Simulation summary

Al4Ga4Sb6SnTe (F-43m), no spin by r2SCAN+rVV10 => calculated density 4.88 g/cm3, E_coh 3.32 eV per atom
FeRh4 (I4/m) by r²SCAN => bulk modulus B 250 GPa